DFT results

crystal & case & functional & remark & result \\
\hline
Ga-doped Si3Ge (P-4m2, 1.56% of Ge sites substituted, 1.9×10²⁰ cm⁻³) & atomically ordered alloy, neutral dopants on a regular lattice, r2SCAN cell of the dopant-free crystal, SOC off & r2SCAN & not checked against measurements & band velocity relative to the undoped band's (corrected for the array's band folding, at the Fermi surface) 0.99; spectral weight kept by the unfolded band (at the Fermi surface) 84 %; share of the band on Ga (at the Fermi surface) 2.6 %; share of the band on the replaced atom before doping (at the Fermi surface) 0.6 % \\
cubic BN (F-43m) with Be on 3.12% of the B sites (2.7×10²¹ cm⁻³) & periodic array of neutral dopants, at the undoped r2SCAN lattice, no spin-orbit coupling & TASK on r²SCAN geometries & not checked against measurements & band velocity relative to the undoped band's (corrected for the array's band folding, at the Fermi surface) 0.95; spectral weight kept by the unfolded band (at the Fermi surface) 90 %; share of the band on Be (at the Fermi surface) 2.3 %; share of the band on the replaced atom before doping (at the Fermi surface) 0.5 % \\
4H-SiC (P63mc) with O on 1.56% of the Si sites (7.6×10²⁰ cm⁻³) & periodic array of neutral dopants, site beside 4 C (hexagonal), at the undoped r2SCAN lattice, site symmetry m, no spin-orbit coupling & r2SCAN & not checked against measurements; another form is close in energy, and other methods may prefer it & band velocity relative to the undoped band's (corrected for the array's band folding, conduction band, at the level that one electron per dopant would reach) 0.98; spectral weight kept by the unfolded band (conduction band, at the level that one electron per dopant would reach) 84 %; share of the band on O (conduction band, at the level that one electron per dopant would reach) 1.4 %; share of the band on the replaced atom before doping (conduction band, at the level that one electron per dopant would reach) 1.2 % \\
β-Ga2O3 (C2/m) with Pb on 4.17% of the Ga sites (1.6×10²¹ cm⁻³) & periodic array of neutral dopants, site beside 6 O, at the undoped r2SCAN lattice, site symmetry m, no spin-orbit coupling & r2SCAN & not checked against measurements; another form is close in energy, and other methods may prefer it; its carriers are neither clearly free nor bound & band velocity relative to the undoped band's (corrected for the array's band folding, conduction band, at the level that one electron per dopant would reach) 0.95; spectral weight kept by the unfolded band (conduction band, at the level that one electron per dopant would reach) 77 %; share of the band on Pb (conduction band, at the level that one electron per dopant would reach) 4.0 %; share of the band on the replaced atom before doping (conduction band, at the level that one electron per dopant would reach) 2.0 % \\
P-doped 2H-WSe2 (P63/mmc) with 2.08% of Se sites substituted (6.7×10²⁰ cm⁻³) & bulk layered compound, periodic impurities in the neutral charge state, lattice vectors from r2SCAN+rVV10 before doping, SOC off & r²SCAN on r²SCAN+rVV10 geometries & not checked against measurements & band velocity relative to the undoped band's (corrected for the array's band folding, at the Fermi surface) 0.94; spectral weight kept by the unfolded band (at the Fermi surface) 77 %; share of the band on P (at the Fermi surface) 6.1 %; share of the band on the replaced atom before doping (at the Fermi surface) 0.5 % \\
lutetium-doped β-Ga2O3 (C2/m) at a doping level of 6.3×10²⁰ cm⁻³ (1.67% of the gallium sites) & ordered neutral dopants, site CN = 6 (O neighbors), undoped-host lattice (r2SCAN), w/o SOC & TASK on r²SCAN geometries & not checked against measurements & band velocity relative to the undoped band's (corrected for the array's band folding, conduction band, at the level that one electron per dopant would reach) 0.99; spectral weight kept by the unfolded band (conduction band, at the level that one electron per dopant would reach) 98 %; share of the band on Lu (conduction band, at the level that one electron per dopant would reach) 0.3 %; share of the band on the replaced atom before doping (conduction band, at the level that one electron per dopant would reach) 0.9 % \\
GaP (F-43m) with S on 6.25% of the P sites (1.5×10²¹ cm⁻³) & periodic array of neutral dopants, at the undoped r2SCAN lattice, no spin-orbit coupling & LAK on r²SCAN geometries & not checked against measurements & band velocity relative to the undoped band's (corrected for the array's band folding, at the Fermi surface) 0.98; spectral weight kept by the unfolded band (at the Fermi surface) 86 %; share of the band on S (at the Fermi surface) 5.1 %; share of the band on the replaced atom before doping (at the Fermi surface) 2.5 % \\
I-substituted ZnSe (F-43m, 3.12% I occupancy on the Se site, 6.9×10²⁰ cm⁻³) & neutral dopants in a periodic supercell, undoped r2SCAN lattice parameters, without SOC & LAK on r²SCAN geometries & not checked against measurements & band velocity relative to the undoped band's (corrected for the array's band folding, at the Fermi surface) 0.99; spectral weight kept by the unfolded band (at the Fermi surface) 96 %; share of the band on I (at the Fermi surface) 1.1 %; share of the band on the replaced atom before doping (at the Fermi surface) 1.7 % \\
GaAlAs2 (P-4m2) with S on 3.12% of the As sites (6.8×10²⁰ cm⁻³) & ordered alloy, periodic array of neutral dopants, at the undoped r2SCAN lattice, no spin-orbit coupling & TASK on r²SCAN geometries & not checked against measurements & band velocity relative to the undoped band's (corrected for the array's band folding, at the Fermi surface) 0.96; spectral weight kept by the unfolded band (at the Fermi surface) 83 %; share of the band on S (at the Fermi surface) 4.4 %; share of the band on the replaced atom before doping (at the Fermi surface) 1.2 % \\
Br-substituted ZnTe (F-43m, 3.12% Br occupancy on the Te site, 5.6×10²⁰ cm⁻³) & without spin-orbit coupling, r2SCAN+rVV10 cell size and shape kept as before doping, periodically spaced neutral dopants & r2SCAN & not checked against measurements & band velocity relative to the undoped band's (corrected for the array's band folding, at the Fermi surface) 0.98; spectral weight kept by the unfolded band (at the Fermi surface) 94 %; share of the band on Br (at the Fermi surface) 3.4 %; share of the band on the replaced atom before doping (at the Fermi surface) 1.4 % \\
InAs (F-43m) with N on 3.12% of the As sites (5.6×10²⁰ cm⁻³) & periodic array of neutral dopants, at the undoped r2SCAN+rVV10 lattice, no spin-orbit coupling & r2SCAN & not checked against measurements; the doped cell is a semimetal & band velocity relative to the undoped band's (corrected for the array's band folding, conduction band, at the level that one electron per dopant would reach) 0.96; spectral weight kept by the unfolded band (conduction band, at the level that one electron per dopant would reach) 77 %; share of the band on N (conduction band, at the level that one electron per dopant would reach) 1.1 %; share of the band on the replaced atom before doping (conduction band, at the level that one electron per dopant would reach) 1.0 % \\
Sn-doped rutile GeO2 (P42/mnm) with 2.08% of the Ge sites substituted (7.5×10²⁰ cm⁻³) & neutral dopants in a periodic supercell, undoped r2SCAN lattice parameters, without SOC & TASK on r²SCAN geometries & not checked against measurements & band velocity relative to the undoped band's (corrected for the array's band folding, conduction band, at the level that one electron per dopant would reach) 1; spectral weight kept by the unfolded band (conduction band, at the level that one electron per dopant would reach) 99 %; share of the band on Sn (conduction band, at the level that one electron per dopant would reach) 0.8 %; share of the band on the replaced atom before doping (conduction band, at the level that one electron per dopant would reach) 1.2 % \\